Computed values

| compound | space group | system | functional | remark | result | observed |
|---|---|---|---|---|---|---|
| Y2WO6 (yttrium oxytungstate) | P2/c | - | r2SCAN | - | rigidity modulus 79 GPa; Young's modulus of elasticity 205 GPa | - |
| cubic gallium(III) nitride | - | - | r²SCAN+rVV10 | - | mass density 6.15 g cm⁻³; decomposition energy (negative if stable) 7 meV atom⁻¹; E_coh 4.62 eV/atom | density = 6.095 g/cm³ (zincblende); GaN (wurtzite, P63mc): cohesive energy = 4.48 eV per atom |
| Pt5TlP | P4/mmm | - | r2SCAN | - | imaginary part of the interband dielectric function averaged over 800–2500 nm 35.5; volume-normalized absorption cross-section of a small spherical particle in water, averaged over λ = 700–1350 nm 3.5 μm² per μm³; volume-normalized absorption cross-section of a small spherical particle in water, averaged over λ = 400–700 nm 12.6 μm² per μm³ | - |
| ZnIn5O8 | F-43m | - | phonons alone in r²SCAN, at 300 K | - | electron MFP at 300 K (r²SCAN, incl. SOC correction if any) 17.5 nm; electron-phonon resistivity ρe-ph at T = 300 K 25.77 μΩ cm | - |
| PrGa4 | Imma | - | r2SCAN | - | ΔEf -0.47 eV/atom | - |
| Ca3Rh4Ga4 | I-43m | - | r²SCAN, with independent particles | - | imaginary refractive index k of the film at 193 nm 1.56; Re(ñ) of the film at 193 nm 1.26 | - |
| rock-salt potassium bromide | Fm-3m | - | r²SCAN+rVV10 | - | rigidity modulus 9 GPa; Young's modulus of elasticity 24 GPa | shear modulus = 7.2 GPa (rocksalt), Young's modulus = 27 GPa |
| Ba3Sb2O | Pbam | gap: HSE06, wavelength: 532, pitch: 239, height: 266 | an index that was given by hand | with an index that was given by hand | metalens zone efficiency at 532 nm 11.6 %; Re(ñ) of the film at 532 nm 3.16; imaginary refractive index k of the film at 532 nm 0.85 | - |
| ScRu4Ga3 | Pmmm | (010)-oriented surface | r2SCAN | - | surface energy γ 2.00 J/m2 | - |
| Mg2Al2Se4S | P3m1 | - | an optimally tuned hybrid (PBE-based) | - | optimally tuned short-range exact-exchange fraction 40.0 %; Wannier function spread (tuning orbital) 2.23 Å² | - |
| BaCuTe2 | P4/nmm | - | r2SCAN | - | net spin moment 0.00 μ_B/atom | - |
| Ce4ZrO10 | R-3m | - | r²SCAN+rVV10 | - | net spin moment 0.00 μ_B/atom | - |